Calculated properties

Q: What does DFT-r2SCAN give for ScTa$_3$N$_6$ (space group Cm, monoclinic)?
A: The calculated least direct gap is 2.56 eV.

Task: estimate the r2SCAN+rVV10 result for SnGeO (space group Ama2, orthorhombic).
Answer: volume 18.8 Å³ per atom

Q: What does r2SCAN+rVV10 give for NbWS4 (space group Pm)?
A: The shear modulus is 38 GPa and the Young's modulus is 93 GPa.

Q: What does r2SCAN+rVV10 give for Cu3PdSbSe5 (space group P21)?
A: The formation energy is -0.26 eV per atom.

Task: estimate the r2SCAN+rVV10 result for VCu$_3$P$_2$ (space group P4/nmm, tetragonal).
Answer: largest atomic moment 0.64 μB, magnetisation 0.00 T, size of the spin polarisation at Fermi level 0.00 % and lead of parallel spins over the best other order -9 meV per magnetic atom

Task: estimate the r2SCAN+rVV10 result for Al$_3$CO$_2$ (space group R$\bar{3}$m, rhombohedral).
Answer: formation energy -1.65 eV per atom

Task: estimate the DFT-r2SCAN result for LaHfFe$_2$ (space group Pmm2, orthorhombic).
Answer: density 8.82 g/cm³, energy above competing phases 217 meV/atom, cohesive energy 4.88 eV/atom and states at Fermi level 0.70 per eV per atom

Task: estimate the DFT-r2SCAN result for MgZnMo2N4 (space group Pm).
Answer: shear modulus 156 GPa and Young's modulus 392 GPa

Task: estimate the DFT-r2SCAN result for Fe$_5$CoPd$_2$N$_2$ (space group I4/mmm, tetragonal).
Answer: bulk modulus 203 GPa

Q: What does DFT-r2SCAN give for ScW$_4$B (space group Cmcm, orthorhombic)?
A: The volume is 14.8 Å³ per atom.

Task: estimate the diffusion Monte Carlo on cohesion (with LDA's fixed nodes, against r2SCAN) result for lithium chloride (space group P6$_3$/mmc, hexagonal).
Answer: correction by diffusion Monte Carlo to the cohesive energy 0.08 eV per atom

Task: estimate the DFT-r2SCAN result for PdHfO$_4$ (space group Pca2$_1$, orthorhombic).
Answer: formation energy -2.08 eV per atom

Q: What does r2SCAN+DMFT at 600 K with a fixed double counting give for Ca$_2$NiCoN$_2$ (space group Pmmm, orthorhombic) (double counting: fixed, bands: r2scan, kelvin: 600)?
A: The magnetic ions' share of the states at the poorer edge of the gap by DMFT, taken as 0 if there is no gap or a wide band sets it is 0.00 %.

Q: What does r2SCAN+rVV10 give for Cu3VS3 (space group P2)?
A: The net magnetic moment is 0.00 μB per atom.

Task: estimate the DFT-r2SCAN result for Hf$_2$Fe$_2$Be$_{15}$ (space group R$\bar{3}$m, rhombohedral).
Answer: formation energy -0.21 eV per atom

Task: estimate the r2SCAN+U result for BaU$_2$O$_6$ (space group P4/mmm, tetragonal).
Answer: formation energy -3.52 eV per atom